Calculated properties

* La5AgAu4 (P4/mmm): r2SCAN mean Bader basin volume (La) 23.2 Å³, mean Bader basin volume (Ag) 30.0 Å³, mean Bader basin volume (Au) 31.2 Å³
* lithium orthoniobate (C2/m, #12): r2SCAN gap slope with pressure -21.6 meV/GPa, theoretical gap slope with log volume 2.02 eV, theoretical least direct gap slope with log volume 1.90 eV, hydrostatic bulk modulus 93.6 GPa
* V3PtC (Pm-3m, #221): r2SCAN interband ε2 (3 eV) 21, interband ε2 (5 eV) 10
* Ca2LaAgSe4 (P2/m, #10): r²SCAN+rVV10 formation energy -1.86 eV/atom
* Y4ScSe7 (Cm, #8): r²SCAN+rVV10 states at the Fermi level 0.14 per eV per atom
* B2 PuRu: r2SCAN bulk modulus 126 GPa
* Zr3Cu2Si4 (C2/m, #12): r2SCAN elastic constant (C44) 90.8 GPa, elastic constant (C55) 65.4 GPa, elastic constant (C66) 114 GPa, elastic constant (C15) -9.0 GPa, elastic constant (C25) -0.8 GPa, elastic constant (C35) -0.5 GPa
* LaNiPdP2 (P4/nmm, #129): r2SCAN resistivity times mean free path along worst axis 43.2 ×10⁻¹⁶ Ω m²
* CsLiLaCl5 (C2/c, #15): r²SCAN+rVV10 nearest neighbours (Li–Cl) 2.38 Å, nearest neighbours (La–Cl) 2.77 Å, nearest neighbours (Cs–Cl) 3.33 Å
* AgMo2O2(PO4)(P2O7) (P2_1/c, #14): r²SCAN+U magnetic moment 0.00 μB/atom
* Sr3AsP (P21/c): r²SCAN+rVV10 elastic constant (C46) 2.8 GPa
* RbAg2BiBr6 (R3, #146): r²SCAN+rVV10 formation energy -0.89 eV/atom